With r²SCAN, we obtain for TaN in P-62m (at 4 GPa) a cell length a of 5.179 Å, a lattice parameter c of 2.899 Å, a calculated density of 14.42 g/cc, an average nearest-neighbor distance ⟨d_NN⟩ of 2.075 Å, a minimum distance from Ta to its nearest neighbors of 2.034 Å and a maximum distance from Ta to its first-shell neighbors of 2.155 Å. In experiments on TaN (hexagonal, P-62m) at ambient pressure, the density is 14.36 g/cm³ (theoretical density). In experiments on TaN (ε, hexagonal, P-62m) at ambient pressure, a = 5.191, c = 2.906 Å. With r²SCAN, we obtain for Y₂AlN in C2/m a cell length a of 6.073 Å, a unit cell dimension b of 3.505 Å, a lattice parameter c of 7.842 Å, a calculated density of 4.505 g/cc, an average nearest-neighbor distance ⟨d_NN⟩ of 2.618 Å and a mean interatomic distance between aluminum and its 12 nearest neighbouring atoms of 3.334 Å.